First-principles data

formula	space group	system	theory	remark	result
Al₃Ni₂	P3̄m1, no. 164	Mn incorporated on the Ni sublattice, rich limits set by the pure elements or spontaneous vacancies, ignoring other compounds	PBEsol on r2SCAN geometries	not checked against measurements	Mn impurity formation energy in the Ni-rich limit, referenced to bulk Mn 1.92 eV; Mn impurity formation energy in the Al-rich limit, referenced to bulk Mn 0.36 eV
tetragonal TiSrO₃	I4/mcm, no. 140	Co incorporated on the Ti sublattice, charge 0, spin 1/2, about C1 symmetry, nucleus: Co with 6 O at 1.82 to 1.95 Å, part of the defect and with the most spin	HSE06	some of the distortion may be the host's own	net spin within the atom's Voronoi cell 1.015 electrons; s contribution to the site's PAW-sphere spin magnetisation 0.005 electrons; p contribution to the site's PAW-sphere spin magnetisation 0.011 electrons; d-projected spin magnetization within the atom's PAW sphere 0.992 electrons
C	Fd-3m	O on C's site next to Sn on C's site, charge -2, C1 but nearly Cs symmetry, atom: the defect's O, with 1 C and 1 Sn as neighbours	r2SCAN	-	largest wavenumber from the one-atom partial Hessian (rest of the lattice frozen) 1320 cm-1; middle principal Einstein frequency of the atom with the rest of the lattice held fixed 764 cm-1; Einstein wavenumber along the softest principal axis (all other atoms fixed) 317 cm-1
amorphous 1:4:1 indium-gallium-zinc oxide	-	O atom (bonded to 3 Ga at 1.82 to 1.92 Å), defect-free, quenched sample 4	r2SCAN	such values missed their lab check; a learned potential made the glass	C_Q(¹⁷O) 5.34 MHz; electric field gradient asymmetry parameter 0.46
AlH(CH₃)₂(ads) → AlH(CH₃)(ads) + CH₃(ads) on Al₃Ti(110) (Al termination, I precoverage 6.4 nm⁻²)	-	1.4 nm² cell	optB88-vdW//rev-vdW-DF2	the same calculation in rev-vdW-DF2 missed its lab check on clean surfaces' barriers; the layer has a lower arrangement that the search missed; the surface itself rearranges; counts from the reactant's rearranged layer; it binds differently on the clean surface; the clean surface's value is doubtful	change in apparent activation energy relative to the clean surface, both measured from the gas phase 0.97 eV
bare RuAl(110)	-	ordered monolayer of the phosphonic acid C8H19O3P (R-PO(OH)2 → RPO3H* + ½ H2, R = octyl), 3.99 molecules per nm², 1 per cell	r2SCAN+rVV10 on rev-vdW-DF2 geometries	this kind of calculation missed its lab check; r2SCAN+rVV10's magnetism here may be an artefact; such changes were mostly too negative	change in work function after coating (Δφ) -1.06 eV
MgO	Fm3̄m, no. 225	Li incorporated on the Mg sublattice, charge +1, spin 1, about Cs symmetry, nucleus: O with 6 Mg at 2.08 to 2.14 Å, 2.96 Å from the atom with the most spin, mean of 2 alike	r2SCAN on HSE06 geometries	HSE06, which gave the structure, may spread the hole too far	¹⁷O quadrupolar coupling constant C_Q -0.81 MHz; net spin within the atom's Voronoi cell 0.042 electrons
gaseous Al(NCO)2	-	name: bis(isocyanato)aluminium	binary-encounter-Bethe (BEB) theory on Hartree-Fock orbitals with an ωB97M-V threshold	this method missed its lab check	σ_max (total electron-impact ionization) 10.5 Å²